PBEsol predicts that interstitial He (He$_{i}$) diffusion in zinc-blende BN (path: the lowest for long-range travel, charge 0) (remark: not checked against measurements) has a lowest eigenvalue of the saddle-point elastic dipole tensor relative to the orientation-averaged ground state (positive for lattice expansion) of -10.2 eV, an intermediate principal value of the saddle-point elastic dipole tensor relative to the orientation-averaged ground state (positive = expansive) of 10.5 eV and a ΔP$_{max}$, largest principal elastic dipole of the transition state after subtracting the orientation-averaged ground-state dipole (positive for dilatation of the crystal) of 10.5 eV.
r2SCAN gives the complex formed by a substitutional N impurity at the O site and a substitutional Sc impurity at the Mg site in rock-salt MgO (charge 0, atom: N with 1 Sc at 2.00 Å and 5 Mg at 2.10 Å, part of the defect) a QTAIM atomic charge of N in the ground state of -2.13 e.
r²SCAN with a full core hole gives an O atom (neighbours Ga at 1.91 Å (which has 5 O), Ga at 1.93 Å (5 O), Ga at 1.94 Å (5 O)) in Ga$_2$O$_3$ in the amorphous state (quenched, defect-free, sample ID 5, 1 eV broadening applied, energy calibrant: measured ZnO peak) (remark: such values missed their lab check; a learned potential made the glass) an oxygen K-edge XAS onset (0.25 Mb cross-section threshold) of 532.49 eV, an O K-edge absorption centroid position in the 528–548 eV window of 539.07 eV, a X-ray absorption peak energy E$_p$ (O K edge, 1st of 5 peaks) of 534.4 eV, a hν at the 2nd of 5 O K-edge absorption maxima of 536.7 eV, a photon energy at the 3rd of 5 O K-edge absorption maxima of 540.2 eV and a X-ray absorption peak energy E$_p$ (O K edge, 4th of 5 peaks) of 542.2 eV.
r²SCAN ΔSCF on r²SCAN+rVV10 geometries gives a Ti atom (in C2H8NOTi; bonded to O and N, and to 2 O of the surface) of the adsorbed product of the step (O)2Ti(NMe2)2* + H2O → (O)2Ti(NMe2)(OH)* + HNMe2 (earlier: Ti(NMe2)4 binds at O-H and loses NMe2 as HNMe2, then the grafted group loses NMe2 as HNMe2 to another O-H) on hydroxylated anatase TiO2(001), with 4.7 terminal OH per nm² (coverage 0.78 per nm²) (remark: its lab check passed, but had no case like this; the real surface's full reconstruction is left out; one NMe2 had taken a further hydrogen beforehand, which the equation doesn't show; the product may have lower forms; less sure, as electrons probably drifted into a level that the hole pulls down; less sure for a transition metal in a compound) a Ti 2p3/2 chemical shift referenced to the substrate's own Ti 2p3/2 line of -0.23 eV and a final-state component of the Ti 2p3/2 CLS (referenced to the substrate line) of 0.57 eV.
HSE06-D3(BJ)//r²SCAN+rVV10 predicts that the etch step (*Ge)SiH3 + H2O(g) → *GeH + SiH3(OH)(g) (H2O breaking the last Si-Ge back bond) on Ge(111) with a single hydrogen atom chemisorbed on each first-layer germanium atom (A$_{cell}$ = 1.25 nm²) (remark: its k-points omit Γ, so the gap may be too wide) has a calculated E$_g$ of the thin slab before reaction, surface states included of 1.82 eV, a highest occupied orbital energy of the initial slab on the absolute vacuum scale of -4.87 eV, a lowest unoccupied level of the slab relative to the vacuum level before reaction of -3.05 eV, a calculated electronic gap of the thin slab model at the TS geometry, counting surface states of 1.78 eV, a calculated gap between the highest occupied and lowest unoccupied levels of the thin slab, surface states included, after the step and loss of any gaseous product of 1.82 eV and a vacuum-referenced energy of the slab's highest occupied state after reaction and desorption of any volatile product of -4.87 eV.
rev-vdW-DF2 gives the reaction RuCp2* → Ru(Cp)* + (Cp)* on Al-terminated RuAl(100) precovered with 14.9 Al per nm² (1.61 nm² cell) (remark: this method missed its lab check on clean surfaces' barriers; the layer is metastable; DFT didn't follow the whole path) an E$_a$ from the adsorbed reactant of 0.11 eV and an E$_a$,app (from the gas-phase reactant) of -0.57 eV.
BEEF-vdW on rev-vdW-DF2 geometries gives an ordered monolayer of the phosphonic acid C6H7O3P (R-PO(OH)2 → RPO3H* + ½ H2, R = phenyl) on clean Nb(110) single-crystal surface (remark: not checked against measurements; a small difference, which magnifies errors; at one density or more, a ring has leant over, and binds through its carbons; at one density or more, a proton has passed between the heads, so the equation gives their average form) an energy change per molecule added on taking the packing density from 3.72 to 4.34 per nm² (negative if energy is released) of -2.9 eV.
ωB97M-V/C-PCM//B3LYP-D4 gives the aqueous cleavage of the Ge-O bond of Ge(SiH3)3-OH (a cluster model of SiGe) by HCl (3 further explicit waters, etchant at 1 mol/L, its parts already together, associative path) (remark: this method missed its lab check) an effective activation Gibbs energy at 25 °C (maximum rise above the lowest preceding minimum, reactants included) of 15.5 kJ/mol and a per-bond log10 TST rate (rate in s⁻¹) for 1 M preassociated etchant at T = 25 °C of 10.1.
r2SCAN gives a Zn atom (bonded to 4 O; 3.74 Å from the defect) at an O vacancy with one H 2.3 Å away (charge -1; as H on metal; the missing O was bonded to 1 In and 3 Zn; the metals nearest to the vacant site are In at 1.9 Å, Zn at 2.0 Å, Zn at 2.2 Å, Zn at 2.2 Å and In at 3.0 Å) in non-crystalline In-Zn oxide of metal composition In:Zn = 1:1 (remark: not checked against measurements; a learned potential made the glass; it may ionize in a larger cell; metals trap two of the electrons, and in HSE06 such forms are almost never as stable as charge +1; without the cell's charged background, about 0.2 eV higher per unit of positive charge; with the core hole its sign may differ) an initial-state Zn 1s core-level binding energy shift relative to the Zn average in the defect-free film of -0.05 eV and a Zn 1s binding energy shift without final-state effects, relative to the same atom in the absence of the defect of -0.30 eV.
ωB97M-V//ωB97X-D3(BJ) predicts that the gas-phase protolysis WOCl2I2 + HI → WOClI3 + HCl has an Eckart tunnelling factor κ at 100 °C for the highest TS of 1.1, an Eckart tunnelling factor κ at 200 °C for the highest TS of 1.1, an Eckart tunnelling factor κ at 300 °C for the highest TS of 1 and an Eckart tunnelling factor κ at 400 °C for the highest TS of 1.
rev-vdW-DF2 gives the band of the O-H stretch of weakly hydrogen-bonded OH bonded to Si (one mode per cell) at the reacting site before the step O-MoCl4* + N2H4 → O-MoCl3(NHNH2)* + HCl (earlier: MoCl5 binds at O-H and loses Cl as HCl) on α-cristobalite SiO2(101) with 4.9 single silanols per nm² (1.6 nm² cell) (remark: such values missed their lab check in r2SCAN+rVV10) a harmonic wavenumber of 3529 cm-1.
DD-PBE0 on HSE06 geometries gives the complex formed by a substitutional Cd impurity at the Ga site and the P vacancy in 3C-GaP (charge +1, spin 1/2, about Cs symmetry, nucleus: Ga with 3 P at 2.32 Å, with the most spin, mean of 2 alike) (remark: this charge is never the stable one) a Voronoi spin population of the atom of 0.184 electrons.
LDA on r²SCAN+rVV10 geometries gives a free-standing 6-cation-layer (100) slab of body-centred tetragonal P42/mnm AlN (2×1 slab supercell, top and bottom each binding 2 H$_2$O per 33 Å² cell, (hkl) in the 5.3 × 5.3 × 3.1 Å setting) (remark: the same calculation in r2SCAN+rVV10 missed its lab check) a surface formation energy (mean of both faces, relative to the crystal and free H2O at 0 K) of -1.03 J/m² and a [E(slab + n H$_2$O) − E(bare slab) − n E(H$_2$O)]/n of -2.868 eV.
PBEsol on HSE06 geometries predicts that Mn on Hf's site in HfZrO4 (space group Pc) (polar orthorhombic phase, Hf and Zr in alternate (001) planes, charge -1, spin 2, about C1 symmetry, nucleus: Hf with 7 O at 2.04 to 2.28 Å, 3.69 Å from the atom with the most spin, mean of 2 alike) (remark: hardly checked against measurements for such a metal; the isotropic part lacks core polarization) has an isotropic component of the ¹⁷⁷Hf hyperfine tensor of 0.79 MHz and a dipolar ¹⁷⁷Hf hyperfine coupling constant T (A∥ = a$_{iso}$ + 2T) of 0.14 MHz.
LAK ΔSCF on r²SCAN geometries predicts that an In atom (neighbours O at 2.03, 2.09, 2.10, 2.20 and 2.27 Å; nearest metal Zn at 3.08 Å; 2.49 Å from the defect) at interstitial H (charge +1; as a hydroxyl; nearest metals In at 2.5 Å, In at 2.5 Å, In at 2.8 Å, In at 3.0 Å and In at 3.3 Å) in amorphous In-Ga-Zn oxide (In:Ga:Zn = 4:1:1) (remark: not checked against measurements; a learned potential made the glass; without the cell's charged background, about 0.2 eV higher per unit of positive charge) has a core-electron binding energy shift ΔCEBE of In 3d from the In mean in the defect-free film of 0.31 eV.
ωB97X-D3(BJ) gives the gas-phase abstraction by atomic O from Cu(iPr-amd), giving Cu(CH$_3$CH(CH$_3$)NC(CH$_3$)NC(CH$_3$)CH$_3$) and OH (iPr-amd: N,N'-diisopropylacetamidinate) a length of the first reactant's carbon–hydrogen bond undergoing reaction of 1.11 angstrom, a Mayer bond order of the reacting C-H bond in the first reactant of 0.90, a Cu partial charge in the first reactant (Hirshfeld scheme) of 0.36 e and a Hirshfeld charge q(C) at the first reactant's reaction site of -0.01 e.